DFT results

DFT (PBEsol) gives Sn2PbSi3Ge6 (space group Cm) a mean Sn–neighbor distance (4 nearest neighbors) of 2.615 angstrom and a mean Pb–neighbor distance (4 nearest neighbors) of 2.662 angstrom.
DFT (PBE) predicts that HfSnGe₂Si₂N₈ (space group #6) has a mean Sn–neighbor distance (4 nearest neighbors) of 2.040 angstrom and a mean Hf–neighbor distance (4 nearest neighbors) of 2.034 angstrom.
DFT (PBE) gives TaSnSi8C10 (space group Pm) a mean Sn–neighbor distance (4 nearest neighbors) of 2.164 angstrom and a mean Ta–neighbor distance (4 nearest neighbors) of 2.079 angstrom.
DFT (PBEsol) gives ordered Sn₁.₅Ge₁.₅N₄ (space group #6) a mean Sn–neighbor distance (4 nearest neighbors) of 2.023 angstrom.
DFT (PBE) gives SnSi₂Ge₃ (space group #36) a mean Sn–neighbor distance (4 nearest neighbors) of 2.672 angstrom.
DFT (r2SCAN) predicts that ordered Ge₀.₇₅Sn₀.₂₅ (space group #8) has a mean Sn–neighbor distance (4 nearest neighbors) of 2.614 angstrom.
DFT (PBE) gives ordered Si₀.₅Sn₀.₃₇₅Ge₀.₁₂₅ (space group #42) a mean Sn–neighbor distance (4 nearest neighbors) of 2.675 angstrom.
DFT (PBEsol) predicts that ordered Sn₀.₂₅Ge₀.₅Si₀.₂₅ (space group #24) has a mean Sn–neighbor distance (4 nearest neighbors) of 2.613 angstrom.
DFT (PBE) predicts that ordered MgSn₀.₅Ge₀.₅O₂ (space group #6) has a mean Sn–neighbor distance (4 nearest neighbors) of 2.190 angstrom and a mean Ge–neighbor distance (4 nearest neighbors) of 2.092 angstrom.
DFT (PBE) gives Sn₂Si₄C₅Ge (space group #6) a mean Sn–neighbor distance (4 nearest neighbors) of 2.219 angstrom.
DFT (PBEsol) gives ordered Ge₀.₃₇₅Sn₀.₆₂₅ (space group #8) a mean Sn–neighbor distance (4 nearest neighbors) of 2.735 angstrom.
DFT (PBEsol) predicts that Hf3SnGe2Si2O16 (space group C2) has a mean Sn–neighbor distance (4 nearest neighbors) of 2.084 angstrom and a mean Hf–neighbor distance (4 nearest neighbors) of 2.115 angstrom.
rVV10 gives MgSn2GeO4 (space group Pm) a mean Sn–neighbor distance (4 nearest neighbors) of 2.251 angstrom and a mean Ge–neighbor distance (4 nearest neighbors) of 2.117 angstrom.
rVV10 predicts that ordered Sn₀.₅Ge₀.₅F₂ (space group #4) has a mean Sn–neighbor distance (4 nearest neighbors) of 2.285 angstrom.
DFT (PBE) predicts that HfSnGe₂Si₄O₁₆ (space group #5) has a mean Sn–neighbor distance (4 nearest neighbors) of 1.950 angstrom and a mean Hf–neighbor distance (4 nearest neighbors) of 1.952 angstrom.
DFT (PBE) predicts that HfSnGeSi3N8 (space group Pm) has a mean Sn–neighbor distance (4 nearest neighbors) of 2.014 angstrom and a mean Hf–neighbor distance (4 nearest neighbors) of 1.999 angstrom.
DFT (PBEsol) predicts that ordered Ge₀.₅Sn₀.₅O₂ (space group #5) has a mean Sn–neighbor distance (4 nearest neighbors) of 1.950 angstrom.